1. InAlBP3 (space group P3m1), (11-20) surface, 3.7 Å film: rMS-RPBEl IP 5.59 eV
2. Li2YLuF8 (space group I-4): PET-MAD-S 1.6+D3(BJ) (machine-learned potential) bulk modulus 89 GPa
3. GaMnGe (space group P4/nmm): HSE06 near-Fermi-level density of states (DOS, window half-width ≈ 0.4 eV) 0.319 states/eV per atom, spin polarization near the Fermi level -27.18 %, highest spin moment of any atom 3.428 μ_B [observed: ordered moment 1.66 μB (Cu2Sb type, for Mn, M(I) site)]
4. ZrI<sub>2</sub>Cl (space group Ama2): r2SCAN+SOC near-Fermi-level density of states (DOS, window half-width ≈ 0.4 eV) 0.436 states/eV per atom
5. ScSnTe (space group P4/nmm): PBEsol near-Fermi-level density of states (DOS, window half-width ≈ 0.4 eV) 0.494 states/eV per atom
6. D019 Ti3Sn (space group P63/mmc): HSE06 near-Fermi-level density of states (DOS, window half-width ≈ 0.4 eV) 0.774 states/eV per atom
7. Sr3NbAl2O9 (space group P-3m1): HSE12s near-Fermi-level density of states (DOS, window half-width ≈ 0.4 eV) 0.298 states/eV per atom, VRH shear modulus G 99.02 GPa, VRH Young's modulus 252.2 GPa, elastic modulus C<sub>11</sub> 320.4 GPa, elastic modulus C<sub>12</sub> 131.1 GPa, elastic modulus C<sub>13</sub> 103.6 GPa
8. Zn<sub>3</sub>Ni<sub>2</sub>Nb (space group P4/mmm), Pt-on-Ni substitution (Pt<sub>Ni</sub>), 1 in 8: r2SCAN a 2.867 Å, c 9.665 Å, average distance from the impurity site to the 8 nearest atoms 2.567 Å, ΔV/V (per-atom volumes) 1.815 %